DFT results

## triclinic Cs₄BiCu₆SbF₂₂ (space group P1)
r2SCAN+U results
remark: the magnetic order is undecided
net magnetic moment μ: 0.06 μB per atom

## monoclinic OsSbTe (space group P2₁/c)
r2SCAN+rVV10 results
net magnetic moment μ: 0.00 μB per atom

## orthorhombic Zn₂ZrGeN₄ (space group Pmn2₁)
r2SCAN results
net magnetic moment μ: 0.00 μB per atom

## tetragonal La₂VO₅ (space group I4₁/amd)
r2SCAN+U results
net magnetic moment μ: 0.00 μB per atom

## chalcopyrite AgAlSe₂
r2SCAN+rVV10 results
net magnetic moment μ: 0.00 μB per atom

## orthorhombic Tl₃MnO₆ (space group Ibca)
r2SCAN+U+rVV10 results
remark: the magnetic order is undecided
net magnetic moment μ: 0.00 μB per atom

## trigonal In₂Ge₃Sb₂ (space group P3)
r2SCAN+rVV10 results
net magnetic moment μ: 0.00 μB per atom

## orthorhombic AgScMoO₅ (space group Pnma)
r2SCAN results
net magnetic moment μ: 0.00 μB per atom

## K3DyF6 (space group P-3m1)
r2SCAN results
remark: 4f moments left out
net magnetic moment μ: 0.00 μB per atom

## orthorhombic BaW₂P₂Se₂ (space group Pmm2)
r2SCAN+rVV10 results
net magnetic moment μ: 0.00 μB per atom

## orthorhombic BaNiTe₂ (space group Cmcm)
r2SCAN results
net magnetic moment μ: 0.00 μB per atom

## rhombohedral Nb₅Al₂C₃ (space group R-3m)
r2SCAN results
net magnetic moment μ: 0.00 μB per atom

## monoclinic TiTaBi₂ (space group P2₁/m)
r2SCAN+rVV10 results
net magnetic moment μ: 0.00 μB per atom

## hexagonal Ti₂SnO₆ (space group P6₃/mcm)
r2SCAN+rVV10 results
net magnetic moment μ: 0.00 μB per atom

## MoNiIrSi2 (space group P-1)
r2SCAN results
net magnetic moment μ: 0.00 μB per atom

## tetragonal MgWAg₂ (space group P4/nmm)
r2SCAN results
net magnetic moment μ: 0.00 μB per atom

## rhombohedral As₇Te₇Cl₆F (space group R3)
r2SCAN+rVV10 results
net magnetic moment μ: 0.00 μB per atom

## monoclinic NaTlRhMo₂O₃(PO₄)₃ (space group P2₁/m)
r2SCAN+U results
net magnetic moment μ: 0.00 μB per atom

## rhombohedral Pd₄Al₃Ge (space group R3)
r2SCAN results
net magnetic moment μ: 0.00 μB per atom

## cubic Fe₂RuPd (space group Fm-3m)
r2SCAN results
net magnetic moment μ: 0.00 μB per atom

## orthorhombic BeSiN₂
r2SCAN results
net magnetic moment μ: 0.00 μB per atom

## monoclinic AgFeO(SeO₃) (space group P2₁)
r2SCAN+U+rVV10 results
net magnetic moment μ: 0.00 μB per atom

## tetragonal TaV₂In (space group P4/mmm)
r2SCAN results
net magnetic moment μ: 0.00 μB per atom

## hexagonal LaBi₃O₆ (space group P6/m)
r2SCAN+rVV10 results
net magnetic moment μ: 0.00 μB per atom